DFT results

Within r2SCAN, Si1 Zr2 (P$\bar{6}$2m) is found to have a room-temperature resistivity of 42 μΩ-cm. In the lab, Si1 Zr2 (tetragonal, I4/mcm) shows a resistivity of 49.4 μΩ cm.
Within PBEsol, Al2 Ba1 H2 (P$\bar{3}$m1) (remark: doubtful) is found to have a room-temperature resistivity of 27 μΩ-cm.